| Crystal | Space group | Case | Method | Average electron effective mass [mₑ] |
|---|---|---|---|---|
| ordered Ga0.5Al0.5P | Pmn21 | same cell size and shape as GaAlAs2 | PBEsol | 0.11 |
| fluorite ZrO2 | - | - | SCAN | 0.83 |
| ScBCO | - | 2D sheet, same cell size and shape as InBCO | GLLB-SC | 0.68 |
| ordered Al0.5Ga0.5N | P3m1 | [1-100] axis strained uniaxially by -0.5% | PBE | 0.23 |
| clinoenstatite-type MgGeO3 | - | at 4.5 GPa | PBEsol+D3(BJ) | 0.34 |
| ScGaO3 | R3c | [0001] axis strained uniaxially by -1% | GLLB-SC | 0.50 |
| ordered Sn0.5Si0.5O2 | C2 | [001] axis strained uniaxially by +2% | PBE | 0.66 |
| ordered Hg0.5Zn0.5S | P63mc | - | PBEsol | 0.06 |
| monoclinic Na2CO3 | - | (001) plane strained biaxially by +1.5%, remaining dimensions unchanged | PBEsol+D3(BJ) | 0.62 |
| MgGe2ZnO4 | P3m1 | same cell size and shape as MgCd2ZnO4 | PBEsol | 0.61 |
| Sn3SSe5 | P3m1 | - | PBE | 0.27 |
| AlBN2 | Amm2 | at 1 GPa | r2SCAN | 0.45 |